{"compound": "HCO* → CO* + H* on Rh(100)", "method": "optB88-vdW//rev-vdW-DF2", "remark": "the same calculation in rev-vdW-DF2 missed its lab check", "E_a from the adsorbed reactant [eV]": 0.56}
{"compound": "CH3C(O)2CHC(C)O(a) → CH3C(O)2CHCO(a) + C(a) on the iridium (100) surface", "method": "r²SCAN+rVV10//rev-vdW-DF2", "remark": "the same calculation in rev-vdW-DF2 missed its lab check", "E_a from the adsorbed reactant [eV]": 1.06}